First-principles data

compound, space group, case, method, remark, result
the aqueous equilibrium [Pb(H2O)6]²⁺ + C6H4O2²⁻ ⇌ [Pb(C6H4O2)(H2O)2] + 4 H2O, -, "ligand, in any protonation state: catecholate", PBE0-D3(BJ)/SMD//B3LYP-D4 with no outer waters, the same calculation in ωB97M-V/SMD missed its lab check; the method's mean absolute error on like measurements is 8.8 log units, log₁₀ K_bind (25 °C) 30.6
interstitial hydrogen in amorphous indium gallium zinc oxide (In:Ga:Zn = 5:1:6), -, 162-atom sample no. 3, HISS + transition-state theory with r2SCAN prefactors, "a learned potential made the glass; the activation energy is too high, to judge by measurements; the highest saddle's energy is only estimated", lg(D / cm² s⁻¹) at 100 °C for q = +1 -17.9; lg(D / cm² s⁻¹) at 200 °C for q = +1 -14.4; lg(D / cm² s⁻¹) at 300 °C for q = +1 -12.2; lg(D / cm² s⁻¹) at 400 °C for q = +1 -10.6
reaction HCl* → Cl* + H* on Ni/Si-terminated NiSi(111) precovered with 3.5 Cl per nm², -, 1.16 nm² cell, RPBE//rev-vdW-DF2, "the reactant is unbound in this method, so this means little", Ea from the adsorbed reactant 0.49 eV
bare α-Al2O3(0001), -, "C atom (bonded to 2 O and C, and to O of the surface) of intact adsorbed CF3COOH, coverage 0.73 per nm²", HSE06 ΔSCF on r2SCAN+rVV10 geometries, "not checked against measurements; at best metastable, as a reacted form is lower; a bond of the surface opens", C 1s XPS chemical shift referenced to the C atom bonded to C and 2 O in the free CF3COOH molecule -1.67 eV
InF3(01-12), -, "ligand transfer F* + AlCl(CH3)2 → Cl* + AlF(CH3)2, which hands Cl to a top In atom (originally bonded to 6 F), 1.17 nm² cell", r2SCAN+rVV10, -, zero-point correction to the adsorption energy before reaction 0.06 eV
bare W(110), -, "ordered monolayer of the sulfonic acid C10H5F17O3S (R-SO3H → RSO3* + ½ H2, R = 1H,1H,2H,2H-perfluorodecyl), 2.36 molecules per nm², 1 per cell", BEEF-vdW on rev-vdW-DF2 geometries, not checked against measurements, "ΔE_rxn per molecule (vs uncoated surface + gas, negative if favourable) -2.81 eV; substrate work function before coating 5.05 eV"
wz-GaN with a cation-site In concentration of 8.33%, -, "(0001) film at 0% biaxial strain, one quasi-random Ga44In4N48 cell", DFT (r2SCAN), the same calculation in r2SCAN+rVV10 missed its lab check, "ε∞ perpendicular to c 5.54; electronic contribution-only relative permittivity ε∞,33, 3 ∥ c 5.71"
the aqueous cleavage of the Si-N bond of SiH(NH2)2-NHSiH3 (a cluster model of hydrogen-rich nitride or polysilazane) by OH⁻, -, "3 further explicit waters, etchant at 1 mol/L, associative path", ωB97M-V/SMD//B3LYP-D4, this method missed its lab check; the change with temperature is unreliable; ωB97M-V's Si-N barriers are far below those from measured etch rates, Gibbs free energy of activation ΔG‡ at 80 °C for the greatest climb from the reactants or any previously reached minimum 68.9 kJ/mol; lg(k/s⁻¹) per bond from Eyring theory at 80 °C and c(etchant) = 1 mol/L 2.7
SiCl4 on bare tetragonal rutile SnO2(110), -, "coverage 0.78 per nm², intact", RPA+rSE@PBEsol//r2SCAN+rVV10, "not checked against measurements; depends on the slab's thickness; at best metastable, as a reacted form is lower in r2SCAN+rVV10", adsorption energy E_ads (negative = exothermic) -0.80 eV
the gas-phase dissociation Mo(O)HCl → MoHCl + O, -, -, r2SCAN-D4//ωB97X-D3(BJ), not checked against measurements, D_0 6.72 eV
gaseous BiOCl, -, name: chlorooxobismuth, ωB97M-V without VV10//ωB97X-D3(BJ), not checked against measurements, rotationally averaged electronic polarisability in the static limit 8.76 Å3
bulk SnO2 (P42/mnm) in which F substitutes for 3.12 mol% of the O (dopant density 1.7×10²¹ cm⁻³), -, "periodic array of neutral dopants, at the undoped r2SCAN lattice, no spin-orbit coupling", HSE06 on r2SCAN geometries, this method missed its lab check, "c-axis optical effective mass of the undoped host at the same electron density in the rigid-band approximation 0.376 mₑ; optical effective mass perpendicular to the c axis (undoped host, rigid bands, same electron concentration) 0.463 mₑ"
polar o-phase (Pca21) ZrO2 (111) film with 6 layers of metal ions and vacuum on both sides, -, "polar axis c, bare", r2SCAN+rVV10, not checked against measurements, "average Bader charge on the cations of cation plane 1, counting from the surface with positive polarization charge 2.64 e; average Bader charge on the cations of cation plane 2, counting from the surface with positive polarization charge 2.68 e; average Bader charge on the cations of cation plane 3, counting from the surface with positive polarization charge 2.68 e; average Bader charge on the cations of cation plane 4, counting from the surface with positive polarization charge 2.68 e; average Bader charge on the cations of cation plane 5, counting from the surface with positive polarization charge 2.69 e; average Bader charge on the cations of cation plane 6, counting from the surface with positive polarization charge 2.65 e"
monoclinic HfO2, P21/c, "interstitial Ru, charge +2, spin 1, about Ci symmetry, nucleus: Hf with 7 O at 2.03 to 2.23 Å, 3.8 Å from the atom with the most spin, mean of 2 alike", r2SCAN on HSE06 geometries, hardly checked against measurements for such a metal; the ground state is unsure; the isotropic part lacks core polarization, isotropic hyperfine coupling constant of ¹⁷⁷Hf 4.00 MHz; ¹⁷⁷Hf anisotropic hyperfine parameter b (A∥ = a + 2b) 0.44 MHz
hexagonal molybdenum disilicide, -, hydrogen replacing silicon, DD-RSH-CAM + a hydrogenic model with r2SCAN's band mass, an unsure finite-size correction; a less sure level; this method missed its lab check, trap level Et − Ev (−/2−) 0.00 eV; trap depth Ec − Et (−/2−) 0.36 eV; trap level Et − Ev (2−/3−) 0.02 eV; trap depth Ec − Et (2−/3−) 0.34 eV
bare (111) face of copper, -, "reaction [C6H4N3]* + Ru(tmm)(CO)3 → [C6H4N3]Ru(tmm)(CO)2* + CO (Ru(tmm)(CO)3 = tricarbonyl(trimethylenemethane)ruthenium) at a full inhibitor layer of benzotriazole (bound by benzotriazole → C6H4N3* + ½ H2; 4.7 per nm²), 1.48 nm² cell", rev-vdW-DF2//r2SCAN+rVV10, "not checked against measurements; from a constrained structure, not a true saddle", apparent barrier (transition state vs. separated reactants) 3.96 eV; activation barrier relative to the adsorbed state 4.33 eV
H3PO4-mediated water attack that cleaves the Si–O bond of Si(CH3)3-OSiH3 (a molecular model of a low-κ organosilicate) in aqueous solution, -, "3 further explicit waters, etchant at 1 mol/L, direct path with no adduct", ωB97M-V/SMD//B3LYP-D4, this method missed its lab check, Gibbs energy change ΔG for forming the prereaction complex from the separated reactants at 25 °C 20.9 kJ/mol; activation free energy with respect to the isolated reactants at 25 °C (Si–O scission with new Si–O bond formation and 2 H transfers) 99.6 kJ/mol; ΔG(separated reactants → product complex) at 25 °C 31.1 kJ/mol
amorphous SiOCN containing 11 atomic percent hydrogen (modeled as Si40O40N18C10H14), -, "one Ne atom, at one cell's bottleneck, in a ring of 9 Si, 1 C, 3 N and 5 O atoms, centred 2.07 Å from the nearest atom of the undisturbed glass, closest contact Ne to H 2.28 Å", rev-vdW-DF2 on r2SCAN+rVV10 geometries, not checked against measurements; the glass is a bond-switching model, "permeation energy barrier ΔE_perm (top of the easiest pathway through the glass, with the free gas as zero) 0.50 eV; diffusion energy barrier ΔE_diff (top of the easiest pathway through the glass, with the lowest-energy site as zero) 0.61 eV"
Si0.5Ge0.5(100)-(2×1) with one H per dimer atom, -, "etch step (*Ge)(*GeH)(*Si)SiH + HF(g) + H2O(g) → (*Ge)(*GeH)(*Si)SiF + H2(g) + H2O(g) (HF replacing H, with H2O as the proton's relay), at a site where one Si atom starts bonded to H at 1.49, Si at 2.36, Ge at 2.40, Ge at 2.45 Å, 1.22 nm² cell", r2SCAN+rVV10, not checked against measurements; one random arrangement of the alloy, "coadsorption energy of the two molecules before reaction (negative = bound) -0.80 eV; energy of reaction between the separated reactants and the separated products -1.04 eV; reaction energy with products still adsorbed, relative to the separated reactants -1.43 eV; combined desorption energy of the two gas-phase products 0.39 eV"
bare Mo(110), -, "reaction AlCl3 → AlCl2* + Cl* (dissociative adsorption), 1.12 nm² cell", r2SCAN+rVV10, other bonds change too, change in the product's energy relative to the separated reactants on including ZPE 0.01 eV
dissociation of adsorbed CH3C into CH2C* and H* on Al-terminated RuAl(100), -, -, r2SCAN+rVV10//rev-vdW-DF2, not checked against measurements, reaction energy for separately adsorbed reactants and products 0.22 eV
(101)-oriented alpha-cristobalite SiO2 with a silanol number of 4.9 OH/nm2 (all single silanols), -, "reaction O-H* + SiH3(NMe2) → O-SiH3* + HNMe2 (first ligand exchange), 1.63 nm² cell", r2SCAN+rVV10, -, "d_Si–O (newly formed bond, final state) 1.64 Å"
gaseous MoHF3, -, name: trifluorohydridomolybdenum, CCSD(T)//ωB97X-D3(BJ), not checked against measurements, vertical ionization energy 9.88 eV; adiabatic IP 9.54 eV; vertical electron affinity (VEA) 0.54 eV; adiabatic electron affinity 1.51 eV; vertical detachment energy (VDE) of the anion 2.56 eV
SiC adsorbate on Ru(0001), -, -, RPBE//rev-vdW-DF2, the same calculation in rev-vdW-DF2 missed its lab check, "reaction energy to form it from the gases CH4, SiH4 and H2 0.84 eV"